Calculated properties

Calculations on the etch step (*N)2(*NH)SnF + HF(g) → (*N)2SnF2···*NH2 (HF adding across the Sn-N back bond (to *NH); Sn in place of the reacting Si atom) on (0001) face of beta-Si₃N₄ carrying 6.0 NH₂ and 6.0 NH groups per square nanometer (1.50 nm² supercell) with r2SCAN+rVV10 (remark: not checked against measurements) yield an adsorption energy ΔE_ads of the unreacted species (more negative = more strongly bound) of -0.79 eV and an E_rxn (product minus isolated reactants) of -1.29 eV.

With RPBE//r2SCAN+rVV10, we obtain for the reaction GeH4(g) → GeH3* + H* (dissociative adsorption) at the two atoms of one dimer (bare Si and bare Si) on clean Si0.5Ge0.5(001)-2×1 (2.46 nm² cell) (remark: not checked against measurements; one random arrangement of the alloy) an E_ads of the unreacted molecule (negative = bound) of 0.03 eV and an energy change on going from the separated reactants to the product of -1.70 eV.

Calculations on the reaction Si-H* + MoO2Cl2 → Si-MoO2Cl* + HCl (ligand exchange on a hydrogen-ended surface) on 4H-SiC(0001), with one H on each top Si atom (surface cell area 0.98 nm²) with RPBE//r2SCAN+rVV10 (remark: not checked against measurements; on the hexagonally stacked one of this polytype's two terraces) yield an E_ads of the unreacted molecule (negative = bound) of 0.14 eV and an overall reaction energy at the best site found, separated reactants to separated products of 1.73 eV.

With ωB97M-V//r2SCAN+rVV10, we obtain for the reaction O-ZrCl3* + NH3 → O-ZrCl2(NH2)* + HCl (co-reactant's ligand exchange; following O-H* + ZrCl4 → O-ZrCl3* + HCl; the grafted Zr is bonded to one O and one OH of the surface) on α-cristobalite SiO₂(101) surface with a single-silanol density of 4.9 nm⁻² (surface cell area 1.63 nm²) (remark: not checked against measurements) an E_ads of the unreacted molecule (negative = bound) of -1.21 eV, a net reaction energy including product desorption, from separated reactants to separated products of 0.91 eV, an overall reaction energy at the best site found, separated reactants to separated products of 0.86 eV, a reaction energy to the adsorbed product state, referenced to the separated reactants, before desorption of 0.71 eV and an energy cost of desorbing the gaseous product from the surface of 0.21 eV.

With HSE06-D3(BJ)//r2SCAN+rVV10, we obtain for the etch step (*Si)2(*SiF)SiF + HF(g) → (*Si)2SiF2 + *SiHF (HF breaking the Si-Si dimer bond; doped with P; P in place of a subsurface Si, two bonds from the site) on Si(100)-(2×1):F with one F per dimer atom (1.18 nm² supercell) (remark: not checked against measurements; a state is metallic, and so sensitive to the k-mesh; its electronic state is in doubt) an adsorption energy ΔE_ads of the unreacted species (more negative = more strongly bound) of -0.31 eV.

Calculations on the reaction O-H* + SiHCl3 → O-SiHCl2* + HCl (first ligand exchange) on hydroxylated (0001) surface of α-Al₂O₃ with a bridging OH density of 15.3 nm⁻² (surface cell area 1.37 nm²) with r2SCAN+rVV10 (remark: not checked against measurements) yield an E_ads of the unreacted molecule (negative = bound) of -0.45 eV, a net reaction energy including product desorption, from separated reactants to separated products of -0.26 eV and an overall reaction energy at the best site found, separated reactants to separated products of -0.51 eV.

With RPBE//r2SCAN+rVV10, we obtain for the reaction O-H* + GaMe3 → O-GaMe2* + CH4 (first ligand exchange) on Ge(100)-(2×1) with 0.5 ML OH and 0.5 ML H, one of each per dimer, every OH on the same side of the dimer row (surface cell area 1.28 nm²) (remark: not checked against measurements) an E_ads of the unreacted molecule (negative = bound) of 0.11 eV, a net reaction energy including product desorption, from separated reactants to separated products of -0.70 eV, an overall reaction energy at the best site found, separated reactants to separated products of -0.99 eV, a reaction energy to the adsorbed product state, referenced to the separated reactants, before desorption of -0.61 eV and an energy cost of desorbing the gaseous product from the surface of -0.09 eV.

With rev-vdW-DF2//r2SCAN+rVV10, we obtain for the ligand transfer F* + BCl3 → Cl* + BFCl2, which hands Cl to a top Al atom (originally bonded to 6 F; already with 1 Cl in place of as many F) on 6-fold site of α-AlF₃(011̄2) (surface unit cell of 1.92 nm²) (remark: not checked against measurements) an adsorption energy E_ads prior to reaction, with negative values for exothermic adsorption of -0.78 eV.

With r2SCAN+rVV10, we obtain for the ligand transfer O* + SiF4 → O-SiF3* + F*, which hands F to a top Ga atom (originally bonded to 3 O) on bare β-Ga2O3(010) (1.37 nm² cell) (remark: not checked against measurements; the surface is metastable, as it has a lower form) an adsorption energy E_ads prior to reaction, with negative values for exothermic adsorption of -2.13 eV, an energy change from the separated reactants to the product of -2.20 eV and an energy of reaction at the most stable site found, referenced to the separated reactants of -2.64 eV.

With RPBE//r2SCAN+rVV10, we obtain for the etch step HBr(g) → Br (on 1 Ru) + H (on 1 O) (HBr splitting its H-Br bond, starting over Ru and O) on Ru(0001), with a quarter layer of O in hcp hollows (2×2) (surface unit cell of 1.01 nm²) (remark: not checked against measurements) an adsorption energy E_ads prior to reaction, with negative values for exothermic adsorption of -0.06 eV and an energy change from the separated reactants to the product of -0.59 eV.

Calculations on the reaction O-H* + MoO2Cl2 → O-MoO2Cl* + HCl (first ligand exchange) on AlN(101̄0) with full OH coverage of the surface Al sites and full H coverage of the surface N sites (one per site) (surface cell area 0.93 nm²) with HSE06-D3(BJ)//r2SCAN+rVV10 (remark: not checked against measurements) yield an E_ads of the unreacted molecule (negative = bound) of -1.73 eV, a net reaction energy including product desorption, from separated reactants to separated products of -0.61 eV, an overall reaction energy at the best site found, separated reactants to separated products of -0.68 eV, a reaction energy to the adsorbed product state, referenced to the separated reactants, before desorption of -0.91 eV and an energy cost of desorbing the gaseous product from the surface of 0.30 eV.

Calculations on the etch step *NH + HF(g) → F (on 1 Ga) + *NH-H (HF splitting its H-F bond; once the site has reacted with 1 HF) on adsorbate-free GaN(101̄0) (0.99 nm² supercell) with rev-vdW-DF2//r2SCAN+rVV10 (remark: not checked against measurements) yield an adsorption energy ΔE_ads of the unreacted species (more negative = more strongly bound) of -1.09 eV and an E_rxn (product minus isolated reactants) of -1.23 eV.